Computed values

MgSiAsP (Cc) was studied in DFT (r2SCAN), where its Mg RMS displacement per axis at 0 K equals 0.061 Å, its Si RMS displacement per axis at 0 K equals 0.049 Å, its As RMS displacement per axis at 0 K equals 0.043 Å and its P RMS displacement per axis at 0 K equals 0.050 Å.